{"formula": "H interstitial in amorphous In-Ga-Zn-O (In:Ga:Zn = 3:1:1)", "case": "q = +1, O–H group with O–Zn = 2.12 Å, O–In = 2.22, 2.23 Å, H···O = 2.06 Å to the next O", "xc": "r2SCAN", "remark": "a learned potential made the glass; this method's wavenumbers just missed their lab check", "harmonic vibrational frequency of the O-H stretch [cm^-1]": 3563, "interatomic distance of the O–H bond [angstrom]": 0.975, "H Bader charge [e]": 0.58}